First-principles data

Calculations on ScPdCuSn [#216] with r2SCAN yield a volume of 17 Å^3/atom.
With r2SCAN, we obtain for Rb3Na2PuF9 [#164] a volume of 18 Å^3/atom.